Calculated properties

We ran DD-PBE0 on HSE06 geometries on the H–B complex (H<sub>i</sub>–B<sub>C</sub>) in 4H-silicon carbide (space group P6<sub>3</sub>mc) (4H polytype, charge -1, spin 1/2, on the quasi-cubic site of C, about Cs symmetry, nucleus: C with 4 Si at 1.87 to 1.88 Å, 3.45 Å from the atom with the most spin) (remark: this charge is never the stable one) and found that its isotropic HFCC for ¹³C is 44.3 MHz, its dipolar part of the ¹³C hyperfine interaction, (A∥ − A<sub>iso</sub>)/2 is 1.64 MHz and its Voronoi atomic spin population ρ is 0.024 electrons.